Computed values

crystal  case  theory  remark  electron work function [eV]
MoSTe  nanosheet, parallel-stacked bilayer with Te in the hollow position  r²SCAN+rVV10  doubtful  6.0
BiGeSbTe₄  nanosheet, bilayer, 0° twist, Te atop Ge  LDA  doubtful  5.4
CoI₂  nanosheet, 2L, θ = 180°, I aligned over a deeper I atom  rev-vdW-DF2  -  4.8
NbS₂  nanosheet  LDA  -  6.3
Te₂V  nanosheet, bilayer, 180° twist, Te on top of V  GGA-PBE  -  4.9
B₂S₂Te  nanosheet, bilayer, one layer rotated by 180°, S directly above S  revPBE+D3(BJ)  -  3.6
S₂Ta  nanosheet, bilayer, one layer rotated by 180°, S directly above S  PBE+D3(BJ)  -  5.9
Al2GeI2  sheet, two layers, turned 180°, I over I  r²SCAN+D3(BJ)  -  4.5